Computed values

1. tetragonal H$_{2}$HgPd$_{2}$ (space group I4/mmm): PBEsol calculated bandgap 0.0 eV